Crystal, Symmetry, Theory, Result
Bi2Cu2O2SSe, P4mm, r2SCAN shifted to the HSE06 gap, refractive index n (λ → ∞) 3.21; high-frequency dielectric constant ε∞ 10.3; n(589 nm) 3.77; static electronic birefringence 0.151; 589 nm birefringence 0.011; direct absorption edge (α = 1 μm⁻¹) 1.42 eV
Sr7H12At2, P-6, r2SCAN shifted to the HSE06 gap, refractive index n (λ → ∞) 2.03; high-frequency dielectric constant ε∞ 4.12; n(589 nm) 2.11; static electronic birefringence 0.020; 589 nm birefringence 0.030; Abbe number Vd 19
EuSr2Te3, P-3m1, r2SCAN+rVV10 shifted to the HSE06 gap, refractive index n (λ → ∞) 2.33; high-frequency dielectric constant ε∞ 5.45; n(589 nm) 2.40; static electronic birefringence 0.055; 589 nm birefringence 0.031; direct absorption edge (α = 1 μm⁻¹) 1.87 eV
alpha-Ho2O7Si2, -, r2SCAN shifted to the HSE06 gap, refractive index n (λ → ∞) 1.77; high-frequency dielectric constant ε∞ 3.14; n(589 nm) 1.79; static electronic birefringence 0.028; 589 nm birefringence 0.029; Abbe number Vd 66